B3NbSc (Cmcm); r2SCAN; γ (most stable face and termination, B-rich limit): 1.09 J/m²; work function Φ for the most stable facet and termination at the B-rich limit: 2.96 eV
Bi2In4Se9 (P21/m); HSE06+D3; enthalpy of formation: -0.56 eV/atom
InNi4Sb (Cmcm); r2SCAN; cell volume per atom: 14.0 Å³/atom
InSb2Se3 (P-3m1); HSE06; calculated lowest direct bandgap: 0.25 eV; calculated E_gap with SO coupling: 0.09 eV